Calculated properties

Formula, Theory, Result
As2Se3(010)/Cu3TaTe4(110) heterojunction, r2SCAN+rVV10 with HSE06 band edges, VBO (film relative to the substrate) -0.99 eV; CBO (film relative to the substrate) -0.66 eV
CsPbCl3(110)/SrCN2(01-12) heterojunction, r2SCAN+rVV10 with HSE06 band edges, VBO (film relative to the substrate) 1.39 eV